With DFT (r2SCAN), we obtain for an O atom (of a hydroxyl; neighbours Ga at 1.82 Å (which has 4 O), In at 2.20 Å (4 O); H at 0.979 Å; 0.98 Å from the defect) at interstitial H (charge -1; as a hydroxyl; nearest metals Ga at 2.4 Å, In at 2.8 Å, In at 3.0 Å, In at 3.2 Å and Ga at 3.2 Å) in amorphous In-Ga-Zn oxide (In:Ga:Zn = 3:2:1) (remark: such values missed their lab check; a learned potential made the glass; it may ionize in a larger cell; metals trap two of the electrons, and in HSE06 such forms are almost never as stable as charge +1; includes a lasting rearrangement of the glass; the sign means little, as η is near 1) a C_Q (e²qQ/h) of ¹⁷O of 6.94 MHz and a η_Q of 0.95.
Calculations on an O atom (bonded to 1 In and 3 Zn; 3.24 Å from the defect) at interstitial H (charge +1; as a hydroxyl; nearest metals Zn at 2.3 Å, Zn at 2.4 Å, Zn at 2.5 Å, Zn at 2.5 Å and Zn at 2.8 Å) in amorphous oxide of In and Zn in the atomic ratio 1:5 with HSE06 on r²SCAN geometries (remark: such values missed their lab check; a learned potential made the glass) yield a C_Q (e²qQ/h) of ¹⁷O of -2.90 MHz.
With LAK on r²SCAN geometries, we obtain for an O atom (of a hydroxyl; neighbours Ga at 1.90 Å (which has 3 O), Zn at 1.95 Å (4 O); H at 0.988 Å; 0.99 Å from the defect) at interstitial H (charge -1; as a hydroxyl; nearest metals Ga at 2.3 Å, Zn at 2.5 Å, Ga at 2.7 Å, Zn at 2.8 Å and Ga at 2.9 Å) in amorphous oxide of Ga and Zn in the atomic ratio 2:1 (remark: such values missed their lab check; a learned potential made the glass; metals trap two of the electrons) a C_Q (e²qQ/h) of ¹⁷O of 5.87 MHz and a η_Q of 0.79.
With DFT (r2SCAN), we obtain for an O atom (bonded to 2 In and 2 Zn; 2.98 Å from the defect) at an O vacancy (charge +2; the missing O was bonded to 2 In and 2 Zn; nearest metals Zn at 2.2 Å, In at 2.5 Å, Zn at 2.6 Å, In at 2.7 Å and Zn at 3.6 Å) in amorphous 3:1:1 indium-gallium-zinc oxide (remark: such values missed their lab check; a learned potential made the glass) a C_Q (e²qQ/h) of ¹⁷O of 3.29 MHz and a η_Q of 0.13.
With LAK on r²SCAN geometries, we obtain for an O atom (bonded to 2 In and 2 Ga at 1.92 to 2.17 Å) in amorphous In-Ga oxide (In:Ga = 2:1) (defect-free, quenched sample 4) (remark: such values missed their lab check; a learned potential made the glass) a C_Q (e²qQ/h) of ¹⁷O of -2.38 MHz.
With DFT (r2SCAN), we obtain for an O atom (bonded to 3 In and 1 Zn; 3.33 Å from the defect) at an O vacancy holding two H (charge +2; as one H on metal and a hydroxyl; the missing O was bonded to 3 In and 1 Ga; nearest metals Ga at 1.8 Å, In at 2.2 Å, In at 2.5 Å, In at 2.8 Å and In at 3.6 Å) in amorphous 10:1:1 indium-gallium-zinc oxide (remark: such values missed their lab check; a learned potential made the glass; includes a lasting rearrangement of the glass) a C_Q (e²qQ/h) of ¹⁷O of 1.81 MHz and a η_Q of 0.36.
Calculations on an O atom (bonded to 1 In and 2 Ga at 1.87 to 2.09 Å) in amorphous oxide of In and Ga in the atomic ratio 3:1 (melt-quench model no. 6, without defects) with r²SCAN with semicore states (remark: such values missed their lab check; a learned potential made the glass) yield a C_Q (e²qQ/h) of ¹⁷O of 5.56 MHz.
Calculations on an O atom (bonded to 1 Ga and 3 Zn at 1.81 to 2.10 Å) in amorphous oxide of Ga and Zn in the atomic ratio 1:2 (melt-quench model no. 3, without defects) with r²SCAN with semicore states (remark: such values missed their lab check; a learned potential made the glass) yield a C_Q (e²qQ/h) of ¹⁷O of 3.34 MHz.
Calculations on an O atom (bonded to 1 Ga and 3 Zn; 2.80 Å from the defect) at an O vacancy holding one H (charge -1; as H on metal; the missing O was bonded to 1 Ga and 2 Zn; nearest metals Ga at 1.8 Å, Zn at 1.9 Å, Zn at 2.5 Å, Ga at 2.9 Å and Zn at 3.4 Å) in amorphous 1:3:6 indium-gallium-zinc oxide with HSE06 on r²SCAN geometries (remark: such values missed their lab check; a learned potential made the glass; it may ionize in a larger cell; metals trap two of the electrons, and in HSE06 such forms are almost never as stable as charge +1) yield a C_Q (e²qQ/h) of ¹⁷O of 2.77 MHz.
With r²SCAN with semicore states, we obtain for an O atom (bonded to 3 Ga at 1.86 to 1.96 Å) in amorphous 1:4:1 indium-gallium-zinc oxide (melt-quench model no. 5, without defects) (remark: such values missed their lab check; a learned potential made the glass) a C_Q (e²qQ/h) of ¹⁷O of 6.10 MHz.
Calculations on an O atom (bonded to 1 Ga and 2 Zn; 3.24 Å from the defect) at interstitial H (charge -1; as a hydroxyl; nearest metals Ga at 2.3 Å, Ga at 2.4 Å, Ga at 2.4 Å, Zn at 2.7 Å and Ga at 3.1 Å) in amorphous Ga-Zn oxide (Ga:Zn = 5:1) with DFT (r2SCAN) (remark: such values missed their lab check; a learned potential made the glass; metals trap two of the electrons; includes a lasting rearrangement of the glass) yield a C_Q (e²qQ/h) of ¹⁷O of 5.02 MHz and a η_Q of 0.65.
Calculations on an O atom (bonded to 2 In and 1 Ga; to 2 In, 1 Ga and 1 Zn without the defect; 3.18 Å from the defect) at an O vacancy holding two H (charge 0; as two H on metals; the missing O was bonded to 1 In and 3 Zn; nearest metals Zn at 1.8 Å, In at 1.9 Å, Zn at 2.0 Å, Zn at 3.2 Å and Zn at 3.2 Å) in amorphous InGaZnO4 of low density (4.75 g/cm³) with DFT (r2SCAN) (remark: such values missed their lab check; a learned potential made the glass; includes a lasting rearrangement of the glass) yield a C_Q (e²qQ/h) of ¹⁷O of 4.91 MHz and a η_Q of 0.30.
With DFT (r2SCAN), we obtain for an O atom (bonded to 4 In; 2.98 Å from the defect) at interstitial H (charge +1; as a hydroxyl; nearest metals In at 2.6 Å, In at 2.7 Å, In at 2.8 Å, In at 2.9 Å and In at 3.0 Å) in amorphous oxide of In and Zn in the atomic ratio 2:1 (remark: such values missed their lab check; a learned potential made the glass) a C_Q (e²qQ/h) of ¹⁷O of -1.27 MHz and a η_Q of 0.43.
With DFT (r2SCAN), we obtain for an O atom (bonded to 3 Ga; 3.86 Å from the defect) at an O vacancy holding one H (charge +1; as H on metal; the missing O was bonded to 3 Ga; nearest metals Ga at 2.0 Å, Ga at 2.1 Å, Ga at 2.2 Å, In at 3.5 Å and In at 3.7 Å) in amorphous oxide of In and Ga in the atomic ratio 1:5 (remark: such values missed their lab check; a learned potential made the glass) a C_Q (e²qQ/h) of ¹⁷O of 6.73 MHz and a η_Q of 0.17.
Calculations on an O atom (bonded to 2 In and 2 Zn; 3.24 Å from the defect) at an O vacancy (charge 0; the missing O was bonded to 1 In and 2 Zn; nearest metals Zn at 1.6 Å, Zn at 1.6 Å, In at 2.1 Å, Zn at 2.8 Å and In at 3.0 Å) in amorphous 1:1:2 indium-gallium-zinc oxide with HSE06 on r²SCAN geometries (remark: such values missed their lab check; a learned potential made the glass) yield a C_Q (e²qQ/h) of ¹⁷O of -2.34 MHz.
With DFT (r2SCAN), we obtain for an O atom (bonded to 4 Zn; 3.98 Å from the defect) at interstitial H (charge -1; as a hydroxyl; nearest metals Zn at 2.4 Å, Zn at 2.5 Å, Zn at 2.5 Å, Zn at 2.8 Å and Zn at 3.1 Å) in amorphous oxide of Ga and Zn in the atomic ratio 1:5 (remark: such values missed their lab check; a learned potential made the glass; it may ionize in a larger cell; metals trap two of the electrons, and in HSE06 such forms are almost never as stable as charge +1) a C_Q (e²qQ/h) of ¹⁷O of 1.52 MHz and a η_Q of 0.85.